r2SCAN-D4//ωB97X-D3(BJ) predicts that the product complex of the gas-phase reaction CH3CH2OH + Si(OH)3(Si(OH)3) → SiH(OH)3 + Si(OH)3(OCH2CH3) (singlet; second reactant: a molecular model of an oxygen vacancy, which is an Si-Si bond; surface modeled: silica) (remark: not checked against measurements) has an enthalpy at 298 K with respect to the infinitely separated reactants of -191.1 kJ mol⁻¹.
optB88-vdW//r2SCAN+rVV10 predicts that NH3 adsorbed on a full inhibitor layer of bis(dimethylamino)dimethylsilane (bound by SiMe2(NMe2)2 → SiC6H17N2* + ½ H2; 1.9 per nm²) on clean ruthenium (0001) surface (1.57 nm² cell) (remark: r2SCAN+rVV10 missed its lab check on layers' densities and losses; the reference surface relaxed to a lower form) has a molecular adsorption energy (negative if bound) of -0.46 eV.